NiRu₂W₃ (No. 123)
functional: PET-OMat-S (machine-learned potential)
formation energy: 0.07 eV per atom

Sn₂Au₂Mg₂Sr (No. 166)
functional: HSE06
formation energy: -0.55 eV per atom

Y₂S₂Te (No. 139)
functional: HSE06
remark: doubtful: it includes the strain energy of another functional's geometry
formation energy: -1.81 eV per atom

monoclinic NaHO
functional: RPA@r2SCAN
remark: doubtful: it includes the strain energy of another functional's geometry
formation energy: -1.46 eV per atom
observed: NaHO (rhombic, Cmcm): formation enthalpy = -425 kJ/mol, or -1.47 eV/atom (298 K)

In3AlN3Sb (P3m1)
functional: PET-OMat-S (machine-learned potential)
formation energy: -0.19 eV per atom

SbRhF₆ (No. 148)
functional: r²SCAN
remark: doubtful: it relaxed to a cell whose proportions differ from the given one's by over 8%
formation energy: -2.09 eV per atom

Sn₄CaSr (No. 10)
functional: WC
formation energy: -0.55 eV per atom

ZnHgCd₂Te₄ (No. 8)
functional: HSE06
formation energy: -0.51 eV per atom

HfReS2Se2 (P-3m1)
functional: HSE06
remark: doubtful: it includes the strain energy of another functional's geometry
formation energy: -0.89 eV per atom

Sn₃TaSe₈ (No. 164)
functional: r2SCAN+D3(BJ)
formation energy: -0.52 eV per atom

Hf₃S₅Te (No. 156)
functional: vdW-DF-cx
remark: doubtful: it includes the strain energy of another functional's geometry
formation energy: -1.62 eV per atom

InAl3NAs3 (Pmm2)
functional: BEEF-vdW
formation energy: -0.34 eV per atom

MoTa₂Ti (No. 225)
functional: PET-OMat-S (machine-learned potential)
formation energy: -0.04 eV per atom

ScCa₃NSb₂ (No. 71)
functional: MS1
formation energy: -1.19 eV per atom

GaSe (Fm-3m)
functional: RPA@r2SCAN
formation energy: -0.40 eV per atom
observed: GaSe (phase not stated): formation enthalpy = -161.2 kJ/mol

AlHg₂AgSe₄ (No. 121)
functional: r²SCAN
formation energy: -0.49 eV per atom